tetrataenite (NiFe), ε_biax = +3% in the (110) plane by LDA → net magnetic moment μ 1.47 μ_B/atom; vs observed: unstrained Fe0.5Ni0.5 (alloy, Fm-3m): saturation moment per atom = 1.56 μB (single crystal, 300 K, disordered, volume magnetization)